Calculated properties

We ran r2SCAN with HSE06 band edges on a Co_i center in monoclinic Ga2O3 (in the growth that favours it most, with chemical potentials relative to the elements of 0 eV for Co) (remark: a lower state may be missing; an unsure finite-size correction; not checked against measurements) and found that its defect formation energy at the valence band maximum (q = +4) is -4.92 eV and its defect formation energy at the valence band maximum (q = +3) is -4.11 eV.

We ran r2SCAN with HSE06 band edges on a Ca_Si center in 3C-CSi (space group F-43m) (in the growth that favours it most, with chemical potentials relative to the elements of -0.63 eV for Ca and -0.56 eV for Si) (remark: not converged with the cell's size; not checked against measurements) and found that its defect formation energy at the valence band maximum (q = +1) is 5.26 eV, its defect formation energy at the valence band maximum (q = 0) is 6.21 eV, its defect formation energy at the valence band maximum (q = -1) is 7.65 eV, its defect formation energy at the valence band maximum (q = -2) is 9.59 eV and its defect formation energy E^f for a mid-gap Fermi level is 6.21 eV.

We ran r2SCAN with HSE06 band edges on interstitial Mn in α-Si3N4 (space group P31c) (in the growth that favours it most, with chemical potentials relative to the elements of -0.26 eV for Mn) (remark: a lower state may be missing; not checked against measurements) and found that its defect formation energy at the valence band maximum (q = +2) is -3.17 eV, its defect formation energy at the valence band maximum (q = +1) is 0.20 eV, its defect formation energy at the valence band maximum (q = 0) is 4.68 eV, its defect formation energy at the valence band maximum (q = -1) is 10.04 eV, its defect formation energy at the valence band maximum (q = -2) is 15.48 eV and its defect formation energy E^f for a mid-gap Fermi level is 2.97 eV.

When La on Si's site in diamond cubic Si (space group Fd-3m) (in the growth that favours it most, with chemical potentials relative to the elements of -2.09 eV for La and 0 eV for Si) is calculated with r2SCAN with HSE06 band edges (remark: not converged with the cell's size; not checked against measurements), the defect formation energy at the valence band maximum (q = +1) is 4.02 eV, the defect formation energy at the valence band maximum (q = 0) is 4.62 eV, the defect formation energy at the valence band maximum (q = -1) is 5.45 eV and the defect formation energy E^f for a mid-gap Fermi level is 4.59 eV.